First-principles data

We ran ωB97X-D3(BJ) on the gas-phase formation of Ga(OH)3 and CH4 from Ga(CH3)(OH)2 and H2O by protonolysis and found that its Ga-O distance (new bond in the first product) is 1.78 Å, its Ga-O Mayer bond order (new bond in the first product) is 1.16, its Hirshfeld charge on the Ga in the first product is 0.69 e, its H-C distance (new bond in the second product) is 1.10 Å and its H-C Mayer bond order (new bond in the second product) is 1.00.